Calculated properties

crystal & system & theory & remark & result \\
\hline
amorphous In-Zn mixed oxide with a molar In-to-Zn ratio of 2:1 & O atom (bonded to 2 In and 1 Zn; 3.35 Å from the defect) at interstitial H (charge +1; as a hydroxyl; nearest metals Zn at 2.4 Å, Zn at 2.5 Å, In at 2.6 Å, Zn at 2.6 Å and Zn at 3.0 Å) & HSE06 on r2SCAN geometries & such values missed their lab check; a learned potential made the glass & ¹⁷O quadrupolar coupling constant C_Q 4.87 MHz \\
amorphous In-Zn mixed oxide with a molar In-to-Zn ratio of 1:3 & O atom (bonded to 2 In and 1 Zn at 1.93 to 2.10 Å), melt-quench model no. 5, without defects & HSE06 on r2SCAN geometries & such values missed their lab check; a learned potential made the glass & ¹⁷O quadrupolar coupling constant C_Q 5.70 MHz \\
amorphous In-Zn oxide (In:Zn = 5:1) & O atom (bonded to 3 In; 3.37 Å from the defect) at an O vacancy (charge 0; the missing O was bonded to 2 In and 2 Zn; nearest metals In at 1.6 Å, Zn at 1.9 Å, In at 2.2 Å, Zn at 2.7 Å and In at 3.8 Å) & LAK on r2SCAN geometries & such values missed their lab check; a learned potential made the glass; it may ionize in a larger cell & ¹⁷O quadrupolar coupling constant C_Q 4.90 MHz \\
amorphous In-Ga-Zn-O (In:Ga:Zn = 2:1:3) & O atom (neighbours Ga at 1.92 Å (which has 4 O), In at 2.19 Å (6 O), In at 2.21 Å (5 O), In at 2.43 Å (6 O); 2.69 Å from the defect) at an O vacancy (charge +2; the missing O was bonded to 3 In and 1 Zn; nearest metals In at 2.2 Å, Zn at 2.4 Å, In at 2.4 Å, In at 2.5 Å and Zn at 2.8 Å) & HSE06 on r2SCAN geometries & such values missed their lab check; a learned potential made the glass & ¹⁷O quadrupolar coupling constant C_Q -3.57 MHz; η_Q 0.79 \\
amorphous In-Ga-Zn-O (In:Ga:Zn = 1:4:1) & O atom (bonded to 1 In, 2 Ga and 1 Zn; 2.72 Å from the defect) at an O vacancy holding one H (charge +1; as H on metal; the missing O was bonded to 3 Ga and 1 Zn; nearest metals Ga at 1.8 Å, Ga at 2.0 Å, Ga at 2.4 Å, Zn at 2.6 Å and Ga at 3.6 Å) & LAK on r2SCAN geometries & such values missed their lab check; a learned potential made the glass & ¹⁷O quadrupolar coupling constant C_Q -1.99 MHz \\
amorphous In-Ga-Zn-O (In:Ga:Zn = 3:2:1) & O atom (bonded to 2 In and 2 Zn; to 3 In and 2 Zn without the defect; 3.49 Å from the defect) at an O vacancy holding two H (charge +2; as one H on metal and a hydroxyl; the missing O was bonded to 2 In and 1 Ga; nearest metals In at 2.0 Å, In at 2.1 Å, Ga at 2.8 Å, Ga at 3.0 Å and Ga at 3.4 Å) & r2SCAN & such values missed their lab check; a learned potential made the glass & ¹⁷O quadrupolar coupling constant C_Q -3.70 MHz; η_Q 0.64 \\
low-density amorphous InGaZnO4 (4.75 g/cm³) & O atom (bonded to 3 In; 3.33 Å from the defect) at an O vacancy holding one H (charge -1; as H on metal; the missing O was bonded to 2 In, 1 Ga and 1 Zn; nearest metals In at 1.7 Å, Ga at 2.0 Å, In at 2.4 Å, Zn at 2.7 Å and Zn at 3.4 Å) & LAK on r2SCAN geometries & such values missed their lab check; a learned potential made the glass; it may ionize in a larger cell; metals trap two of the electrons, and in HSE06 such forms are almost never as stable as charge +1 & ¹⁷O quadrupolar coupling constant C_Q 4.97 MHz \\
amorphous In-Ga-Zn-O (In:Ga:Zn = 10:1:1) & O atom (bonded to 4 In at 2.10 to 2.37 Å), melt-quench model no. 7, without defects & HSE06 on r2SCAN geometries & such values missed their lab check; a learned potential made the glass & ¹⁷O quadrupolar coupling constant C_Q 2.11 MHz \\
amorphous In-Ga-Zn oxide (In:Ga:Zn = 1:1:4) & O atom (bonded to 1 In and 3 Zn; 3.39 Å from the defect) at an O vacancy (charge +2; the missing O was bonded to 4 Zn; nearest metals Zn at 1.9 Å, Zn at 2.0 Å, Zn at 2.2 Å, Zn at 2.5 Å and Zn at 3.4 Å) & LAK on r2SCAN geometries & such values missed their lab check; a learned potential made the glass; includes a lasting rearrangement of the glass & ¹⁷O quadrupolar coupling constant C_Q -1.72 MHz \\
amorphous Ga-Zn mixed oxide with a molar Ga-to-Zn ratio of 1:5 & O atom (bonded to 4 Zn; 3.39 Å from the defect) at interstitial H (charge -1; as a hydroxyl; nearest metals Zn at 2.3 Å, Zn at 2.4 Å, Zn at 2.6 Å, Ga at 2.6 Å and Zn at 2.6 Å) & r2SCAN & such values missed their lab check; a learned potential made the glass; metals trap two of the electrons, and in HSE06 such forms are almost never as stable as charge +1; includes a lasting rearrangement of the glass & ¹⁷O quadrupolar coupling constant C_Q 2.00 MHz; η_Q 0.77 \\
amorphous In-Zn mixed oxide with a molar In-to-Zn ratio of 1:2 & O atom (bonded to 4 In; 3.43 Å from the defect) at an O vacancy holding two H (charge 0; as two H on metals; the missing O was bonded to 2 In and 2 Zn; nearest metals Zn at 1.9 Å, In at 2.4 Å, Zn at 2.6 Å, In at 2.8 Å and Zn at 3.0 Å) & r2SCAN & such values missed their lab check; a learned potential made the glass & ¹⁷O quadrupolar coupling constant C_Q 2.12 MHz; η_Q 0.54 \\
amorphous Ga2O3 & O atom (bonded to 3 Ga at 1.83 to 1.89 Å), defect-free, quenched sample 8 & HSE06 on r2SCAN geometries & such values missed their lab check; a learned potential made the glass & ¹⁷O quadrupolar coupling constant C_Q 4.79 MHz \\
amorphous In-Ga mixed oxide with a molar In-to-Ga ratio of 3:1 & O atom (bonded to 2 In and 1 Ga; 3.18 Å from the defect) at interstitial H (charge +1; as a hydroxyl; nearest metals In at 2.4 Å, In at 2.6 Å, Ga at 2.8 Å, In at 2.8 Å and In at 3.0 Å) & LAK on r2SCAN geometries & such values missed their lab check; a learned potential made the glass; includes a lasting rearrangement of the glass & ¹⁷O quadrupolar coupling constant C_Q 3.85 MHz \\
amorphous In-Ga mixed oxide with a molar In-to-Ga ratio of 1:5 & O atom (bonded to 3 Ga; 2.73 Å from the defect) at an O vacancy holding two H (charge 0; as two H on metals; the missing O was bonded to 3 Ga; nearest metals Ga at 2.0 Å, Ga at 2.1 Å, Ga at 2.5 Å, Ga at 3.4 Å and In at 3.5 Å) & LAK on r2SCAN geometries & such values missed their lab check; a learned potential made the glass & ¹⁷O quadrupolar coupling constant C_Q 4.88 MHz \\
amorphous In-Ga mixed oxide with a molar In-to-Ga ratio of 1:2 & O atom (bonded to 1 In and 2 Ga; 3.83 Å from the defect) at an O vacancy (charge 0; the missing O was bonded to 1 In and 2 Ga; nearest metals Ga at 1.6 Å, In at 1.7 Å, Ga at 1.9 Å, Ga at 3.0 Å and Ga at 3.4 Å) & r2SCAN & such values missed their lab check; a learned potential made the glass & ¹⁷O quadrupolar coupling constant C_Q 5.23 MHz; η_Q 0.83 \\
amorphous Ga-Zn oxide (Ga:Zn = 1:1) & O atom (bonded to 1 Ga and 2 Zn; 3.18 Å from the defect) at an O vacancy holding one H (charge -1; as H on metal; the missing O was bonded to 1 Ga and 2 Zn; nearest metals Ga at 1.7 Å, Zn at 2.0 Å, Zn at 2.3 Å, Zn at 2.8 Å and Ga at 3.6 Å) & r2SCAN & such values missed their lab check; a learned potential made the glass; it may ionize in a larger cell; metals trap two of the electrons & ¹⁷O quadrupolar coupling constant C_Q 4.98 MHz; η_Q 0.83 \\
amorphous In-Ga-Zn-O (In:Ga:Zn = 1:3:6) & O atom (bonded to 1 In, 1 Ga and 2 Zn; 3.87 Å from the defect) at interstitial H (charge -1; as a hydroxyl; nearest metals Ga at 2.5 Å, Zn at 2.7 Å, Ga at 2.8 Å, Zn at 2.9 Å and In at 2.9 Å) & r2SCAN & such values missed their lab check; a learned potential made the glass; metals trap two of the electrons, and in HSE06 such forms are almost never as stable as charge +1; includes a lasting rearrangement of the glass & ¹⁷O quadrupolar coupling constant C_Q -2.32 MHz; η_Q 0.81 \\
amorphous In-Ga mixed oxide with a molar In-to-Ga ratio of 1:1 & O atom (bonded to 1 In and 3 Ga; 3.16 Å from the defect) at an O vacancy (charge 0; the missing O was bonded to 3 In and 1 Ga; nearest metals Ga at 1.6 Å, In at 2.1 Å, In at 2.3 Å, In at 2.6 Å and In at 3.2 Å) & r2SCAN & such values missed their lab check; a learned potential made the glass & ¹⁷O quadrupolar coupling constant C_Q -1.69 MHz; η_Q 0.42 \\
amorphous In-Ga-Zn oxide (In:Ga:Zn = 1:2:1) & O atom (bonded to 2 In and 2 Zn at 2.00 to 2.26 Å), defect-free, quenched sample 7 & HSE06 on r2SCAN geometries & such values missed their lab check; a learned potential made the glass & ¹⁷O quadrupolar coupling constant C_Q -2.56 MHz \\
amorphous Ga-Zn oxide (Ga:Zn = 1:2) & O atom (bonded to 1 Ga and 3 Zn; 3.58 Å from the defect) at an O vacancy (charge +2; the missing O was bonded to 1 Ga and 2 Zn; nearest metals Zn at 2.0 Å, Ga at 2.0 Å, Zn at 2.2 Å, Ga at 3.2 Å and Zn at 3.2 Å) & LAK on r2SCAN geometries & such values missed their lab check; a learned potential made the glass; includes a lasting rearrangement of the glass & ¹⁷O quadrupolar coupling constant C_Q 2.90 MHz \\
amorphous In-Ga mixed oxide with a molar In-to-Ga ratio of 2:1 & O atom (bonded to 2 In and 1 Ga; 2.65 Å from the defect) at interstitial H (charge -1; as H on metal; nearest metals In at 1.9 Å, In at 1.9 Å, Ga at 2.3 Å, In at 3.2 Å and Ga at 3.3 Å) & r2SCAN & such values missed their lab check; a learned potential made the glass; usually not the lowest form at this charge & ¹⁷O quadrupolar coupling constant C_Q 3.93 MHz; η_Q 0.53 \\
amorphous In-Ga-Zn oxide (In:Ga:Zn = 4:1:1) & O atom (bonded to 4 In at 2.12 to 2.26 Å), defect-free, quenched sample 5 & r2SCAN & such values missed their lab check; a learned potential made the glass & ¹⁷O quadrupolar coupling constant C_Q 2.34 MHz; η_Q 0.86 \\
amorphous In-Ga-Zn-O (In:Ga:Zn = 2:1:1) & O atom (bonded to 2 In, 1 Ga and 1 Zn; 3.25 Å from the defect) at an O vacancy with one H 3.4 Å away (charge -1; as H on metal; the missing O was bonded to 3 In and 1 Zn; the metals nearest to the vacant site are Ga at 1.6 Å, In at 1.7 Å, In at 2.4 Å, Zn at 3.0 Å and In at 3.6 Å) & HSE06 on r2SCAN geometries & such values missed their lab check; a learned potential made the glass; metals trap two of the electrons, and in HSE06 such forms are almost never as stable as charge +1 & ¹⁷O quadrupolar coupling constant C_Q -3.84 MHz \\
amorphous In-Zn oxide (In:Zn = 1:1) & O atom (bonded to 3 In at 2.08 to 2.16 Å), defect-free, quenched sample 7 & HSE06 on r2SCAN geometries & such values missed their lab check; a learned potential made the glass & ¹⁷O quadrupolar coupling constant C_Q 4.54 MHz \\
amorphous In-Ga-Zn oxide (In:Ga:Zn = 2:3:1) & O atom (bonded to 2 Ga and 2 Zn; 3.15 Å from the defect) at interstitial H (charge -1; as a hydroxyl; nearest metals In at 2.6 Å, Ga at 2.6 Å, In at 2.7 Å, Ga at 2.8 Å and In at 2.8 Å) & LAK on r2SCAN geometries & such values missed their lab check; a learned potential made the glass; metals trap two of the electrons, and in HSE06 such forms are almost never as stable as charge +1; includes a lasting rearrangement of the glass & ¹⁷O quadrupolar coupling constant C_Q 3.25 MHz \\
amorphous Ga-Zn mixed oxide with a molar Ga-to-Zn ratio of 5:1 & O atom (bonded to 2 Ga and 2 Zn; 3.83 Å from the defect) at an O vacancy holding one H (charge +1; as H on metal; the missing O was bonded to 3 Ga; nearest metals Ga at 1.6 Å, Ga at 1.9 Å, Ga at 3.0 Å, Ga at 3.2 Å and Ga at 3.6 Å) & LAK on r2SCAN geometries & such values missed their lab check; a learned potential made the glass; includes a lasting rearrangement of the glass & ¹⁷O quadrupolar coupling constant C_Q 4.04 MHz \\
amorphous Ga-Zn mixed oxide with a molar Ga-to-Zn ratio of 2:1 & O atom (bonded to 2 Ga and 1 Zn; 3.90 Å from the defect) at interstitial H (charge -1; as H on metal; nearest metals Ga at 1.7 Å, Zn at 1.8 Å, Ga at 2.2 Å, Zn at 3.0 Å and Ga at 3.1 Å) & r2SCAN & such values missed their lab check; a learned potential made the glass; usually not the lowest form at this charge; the sign means little, as η is near 1 & ¹⁷O quadrupolar coupling constant C_Q -4.58 MHz; η_Q 0.94 \\
amorphous In-Ga-Zn-O (In:Ga:Zn = 5:1:6) & O atom (bonded to 4 Zn at 1.94 to 2.00 Å), melt-quench model no. 6, without defects & r2SCAN & such values missed their lab check; a learned potential made the glass & ¹⁷O quadrupolar coupling constant C_Q -2.00 MHz; η_Q 0.63 \\
amorphous In-Ga-Zn-O (In:Ga:Zn = 1:3:2) & O atom (bonded to 2 Ga and 1 Zn; 3.83 Å from the defect) at an O vacancy with one H 3.6 Å away (charge -1; as H on metal; the missing O was bonded to 1 Ga and 3 Zn; the metals nearest to the vacant site are Zn at 1.2 Å, Ga at 1.6 Å, Zn at 2.4 Å, Ga at 3.0 Å and Ga at 3.5 Å) & LAK on r2SCAN geometries & such values missed their lab check; a learned potential made the glass; metals trap two of the electrons, and in HSE06 such forms are almost never as stable as charge +1 & ¹⁷O quadrupolar coupling constant C_Q 4.84 MHz \\
amorphous In-Ga-Zn-O (In:Ga:Zn = 2:1:2) & O atom (bonded to 3 In and 1 Zn; 1.68 Å from the defect) at interstitial H (charge -1; as a hydroxyl; nearest metals In at 2.6 Å, Zn at 2.6 Å, Zn at 2.6 Å, In at 2.7 Å and In at 2.8 Å) & HSE06 on r2SCAN geometries & such values missed their lab check; a learned potential made the glass; it may ionize in a larger cell; metals trap two of the electrons, and in HSE06 such forms are almost never as stable as charge +1; the sign means little, as η is near 1 & ¹⁷O quadrupolar coupling constant C_Q -2.72 MHz \\